{"compound": "CoO", "space_group": "R3m", "system": "-1% biaxial strain in the (0001) plane", "method": "PBEsol", "out-of-plane strain normal to (0001) [%]": 1.063}
{"compound": "Zr2HfN3", "space_group": "P-3m1, No. 164", "method": "PBEsol", "density of electronic states g(E) within roughly 0.2 eV on either side of the Fermi level [states/eV per atom]": 0.309}